- orthorhombic Ta2Ni5Pd5 [Pmmm]: DFT (LDA) (remark: doubtful: it includes the strain energy of another functional's geometry) E_form -0.28 eV per atom
- Cs3BiO4 [Imm2]: DFT-HSE06 E_form -1.22 eV per atom
- rhombohedral Mg4ZnS5 [R-3m]: PET-MAD-S 1.6 (machine-learned potential) E_form -1.50 eV per atom
- Ba2AuS2Br [R-3m]: SCAN E_form -1.83 eV per atom
- TaMoAsBi [Imm2]: DFT-PBEsol E_form 0.17 eV per atom
- orthorhombic BaRu2Ga5 [Immm]: DFT-HSE06 E_form -0.41 eV per atom
- rhombohedral FeRh4Si2 [R-3m]: TPSS E_form -0.59 eV per atom
- orthorhombic Ti4CdAg [Pmmn]: DFT-r2SCAN E_form -0.06 eV per atom
- YGaN2 [R-3m]: DFT (LDA) E_form -1.35 eV per atom
- orthorhombic NbV2Si [Ama2]: AM05 (remark: doubtful: it includes the strain energy of another functional's geometry) E_form -0.45 eV per atom
- MgHfF6 [P-31c]: DFT (LDA) (remark: doubtful: it includes the strain energy of another functional's geometry) E_form -3.96 eV per atom
- monoclinic NbMo3 [P2_1/m]: rSCAN (remark: doubtful: it includes the strain energy of another functional's geometry) E_form 0.27 eV per atom
- orthorhombic V4AlGa [Cmmm]: DFT (LDA) E_form -0.20 eV per atom
- Mg4SnSe5 [R-3m]: DFT-PBEsol E_form -1.07 eV per atom
- tetragonal Y5AuIn4 [P4/mmm]: BLYP (remark: doubtful: it includes the strain energy of another functional's geometry) E_form -0.52 eV per atom
- cubic Ba3ScO [Pm-3m]: DFT-PBEsol E_form -0.81 eV per atom
- cubic Mn4FeRu3Ni4Ga4 [P-43m]: BEEF-vdW (remark: doubtful: it includes the strain energy of another functional's geometry) E_form -0.23 eV per atom
- trigonal Cd6Hg2Se5Te3 [P3m1]: PBEsol+D3(BJ) (remark: doubtful: it includes the strain energy of another functional's geometry) E_form -0.27 eV per atom
- tetragonal Cs2N3Cl [P4/mbm]: PBEsol+D3(BJ) E_form -1.10 eV per atom
- Co2Ni3Si10 [Immm]: DFT (LDA) (remark: doubtful: it includes the strain energy of another functional's geometry) E_form -0.55 eV per atom
- tetragonal Sc2Ru4GaSn [P4/mmm]: PET-MAD-S 1.6 (machine-learned potential) E_form -0.53 eV per atom
- orthorhombic Co2Fe3Sn3 [Pmmm]: DFT-PBEsol E_form 0.10 eV per atom
- rock-salt ZnPo: PBEsol+SOC E_form 0.03 eV per atom
- tetragonal SnSeS [P4/mbm]: LAK (remark: doubtful: it includes the strain energy of another functional's geometry) E_form -0.13 eV per atom